DFT results

Crystal  Space group  Case  Theory  Result  experiment
Zn2SiO4-II  -  -  LC-ωPBE  theoretical widest gap near the Fermi level 10.33 eV; theoretical gap between filled and empty levels 10.33 eV  Zn2SiO4 (willemite, R-3): band gap = 5.4 eV
tetragonal PtAuAgZn  P4mm  (110)-oriented surface, 6.1 Å slab  r2SCAN+SOC  density of states within about 0.2 eV of the Fermi level 0.388 states/eV per atom  -